| Formula | System | Method | Remark | Isotropic hyperfine parameter a for In-115 [MHz] | Smallest-magnitude principal value of the ¹¹⁵In hyperfine tensor [MHz] | Principal value of A(¹¹⁵In) with the second-largest magnitude [MHz] | ¹¹⁵In hyperfine coupling tensor principal component (largest in magnitude) [MHz] |
|---|---|---|---|---|---|---|---|
| InGaZnO4 (amorphous, low density, 5.24 g/cm³) | In atom (neighbours O at 2.05, 2.10, 2.13, 2.18 and 2.19 Å; nearest metal Zn at 2.99 Å; 4.66 Å from the defect) at an O vacancy holding one H (charge 0; as H on metal; the missing O was bonded to 2 In and 1 Ga; nearest metals Ga at 1.9 Å, In at 2.3 Å, In at 2.4 Å, In at 2.9 Å and Ga at 3.2 Å) | LAK on r²SCAN geometries | not checked against measurements; a learned potential made the glass; the isotropic part lacks core polarization; this form is never the stable one in HSE06 | 79.0 | 77.0 | 78.0 | 81.0 |